First-principles data

orthorhombic Pt₅Mg (space group Cmmm, orthorhombic), uniaxially strained by +0.75% along [100] | DFT-LDA | average DOS within approximately ±0.2 eV of the Fermi level: 0.811 states/eV per atom
MoAs2 (space group C2/m), +2.25% shear strain between [001] and [010] | HSE06 hybrid DFT | average DOS within approximately ±0.2 eV of the Fermi level: 0.166 states/eV per atom | energy relative to the unstrained structure: 1.847 meV atom⁻¹ | tangential stress: 1.576 GPa